| Formula | Space group | Functional | Remark | Formation energy [eV atom⁻¹] |
|---|---|---|---|---|
| monoclinic Pb4CdSe3Te2 | Cm, no. 8 | r2SCAN meta-GGA | doubtful: it includes the strain energy of another functional's geometry | -0.59 |